When Rb2TlRhCl6 (Fm-3m) is calculated with r2SCAN+SOC, the valence spin splitting is 0.00 meV, the valence spin splitting coefficient α is 0.00 eV Å, the conduction spin splitting is 0.00 meV and the conduction spin splitting coefficient α is 0.00 eV Å.
We ran r2SCAN+SOC on Li2InNpO6 (R3) and found that its valence spin splitting is 28 meV, its valence spin splitting coefficient α is 0.14 eV Å and its conduction spin splitting is 25 meV.
When Tl2PdICl3 (Amm2) is calculated with r2SCAN+SOC, the valence spin splitting is 0.00 meV, the conduction spin splitting is 12 meV and the conduction spin splitting coefficient α is 0.10 eV Å.
We ran r2SCAN+SOC on C8H9NO6 (Pc) and found that its valence spin splitting is 0.00 meV and its conduction spin splitting is 0.00 meV.
When Cs2Re2S5 (R-3c) is calculated with r2SCAN+SOC, the valence spin splitting is 0.00 meV, the valence spin splitting coefficient α is 0.00 eV Å, the conduction spin splitting is 0.00 meV and the conduction spin splitting coefficient α is 0.00 eV Å.
When RbNa2H3 (Immm) is calculated with r2SCAN+SOC, the valence spin splitting is 0.00 meV, the valence spin splitting coefficient α is 0.00 eV Å, the conduction spin splitting is 0.00 meV and the conduction spin splitting coefficient α is 0.00 eV Å.
When CaAlNbO5 (C2/c) is calculated with r2SCAN+SOC, the valence spin splitting is 0.00 meV, the valence spin splitting coefficient α is 0.00 eV Å, the conduction spin splitting is 0.00 meV and the conduction spin splitting coefficient α is 0.00 eV Å.
When PbO2 (C2/m) is calculated with r2SCAN+SOC, the valence spin splitting is 0.00 meV, the valence spin splitting coefficient α is 0.00 eV Å, the conduction spin splitting is 0.00 meV and the conduction spin splitting coefficient α is 0.00 eV Å.
When RbBiZnF6 (P-31c) is calculated with r2SCAN+SOC, the valence spin splitting is 0.00 meV, the valence spin splitting coefficient α is 0.00 eV Å, the conduction spin splitting is 0.00 meV and the conduction spin splitting coefficient α is 0.00 eV Å.
When C10H8BrNO3 (P21) is calculated with r2SCAN+SOC, the valence spin splitting is 0.00 meV and the conduction spin splitting is 0.00 meV.
When NaTaSiO5 (C2/c) is calculated with r2SCAN+SOC, the valence spin splitting is 0.00 meV, the valence spin splitting coefficient α is 0.00 eV Å, the conduction spin splitting is 0.00 meV and the conduction spin splitting coefficient α is 0.00 eV Å.
We ran r2SCAN+SOC on KNaAl2O(AsO4)2 (Pnma) and found that its valence spin splitting is 0.00 meV, its valence spin splitting coefficient α is 0.00 eV Å, its conduction spin splitting is 0.00 meV and its conduction spin splitting coefficient α is 0.00 eV Å.
When Ba5Ti2As6 (Pbam) is calculated with r2SCAN+SOC, the valence spin splitting is 0.00 meV, the valence spin splitting coefficient α is 0.00 eV Å, the conduction spin splitting is 0.00 meV and the conduction spin splitting coefficient α is 0.00 eV Å.
We ran r2SCAN+SOC on Sr2CuGaO3S (P4/nmm) and found that its valence spin splitting is 0.00 meV, its valence spin splitting coefficient α is 0.00 eV Å, its conduction spin splitting is 0.00 meV and its conduction spin splitting coefficient α is 0.00 eV Å.
When BaC2 (C2/c) is calculated with r2SCAN+SOC, the valence spin splitting is 0.00 meV, the valence spin splitting coefficient α is 0.00 eV Å, the conduction spin splitting is 0.00 meV and the conduction spin splitting coefficient α is 0.00 eV Å.
We ran r2SCAN+SOC on CaC2O4N4H6 (P21/c) and found that its valence spin splitting is 0.00 meV, its valence spin splitting coefficient α is 0.00 eV Å, its conduction spin splitting is 0.00 meV and its conduction spin splitting coefficient α is 0.00 eV Å.
When ClO2F (Cc) is calculated with r2SCAN+SOC, the valence spin splitting is 0.00 meV and the conduction spin splitting is 0.00 meV.
When Cd(OH)F (P212121) is calculated with r2SCAN+SOC, the valence spin splitting is 39 meV, the valence spin splitting coefficient α is 0.25 eV Å and the conduction spin splitting is 0.00 meV.
When AuSeO4 (P-1) is calculated with r2SCAN+SOC, the valence spin splitting is 0.00 meV, the valence spin splitting coefficient α is 0.00 eV Å, the conduction spin splitting is 0.00 meV and the conduction spin splitting coefficient α is 0.00 eV Å.
When K2TlGaBr4 (P2/m) is calculated with r2SCAN+SOC, the valence spin splitting is 0.00 meV, the valence spin splitting coefficient α is 0.00 eV Å, the conduction spin splitting is 0.00 meV and the conduction spin splitting coefficient α is 0.00 eV Å.
We ran r2SCAN+SOC on Tl2YNpO8 (Cmmm) and found that its valence spin splitting is 0.00 meV, its valence spin splitting coefficient α is 0.00 eV Å, its conduction spin splitting is 0.00 meV and its conduction spin splitting coefficient α is 0.00 eV Å.
We ran r2SCAN+SOC on RbSc(SeO3)(SeO4) (R-3m) and found that its valence spin splitting is 0.00 meV, its valence spin splitting coefficient α is 0.00 eV Å, its conduction spin splitting is 0.00 meV and its conduction spin splitting coefficient α is 0.00 eV Å.
When Ag2HgSnF8 (P2/m) is calculated with r2SCAN+SOC, the valence spin splitting is 0.00 meV, the valence spin splitting coefficient α is 0.00 eV Å, the conduction spin splitting is 0.00 meV and the conduction spin splitting coefficient α is 0.00 eV Å.
When PbGa2Sb2O7 (R32) is calculated with r2SCAN+SOC, the valence spin splitting is 0.00 meV, the valence spin splitting coefficient α is 0.08 eV Å and the conduction spin splitting is 33 meV.